Compound & Symmetry & System & Theory & Computed bandgap energy [eV] \\
\hline
Rb2MgIBr3 & Immm & at 1.5 GPa & HSE06 & 4.55 \\
PbCd4Se5 & Imm2 & -3% uniaxial strain along [001] & HSE12 & 2.17 \\
Sn7S6Se & R-3 & +0.75% biaxial strain in the (11-20) plane & r2SCAN & 0.00 \\
Cu$_2$SrSe$_4$ & I4$_1$/a, no. 88 & - & optPBE-vdW & 0.00 \\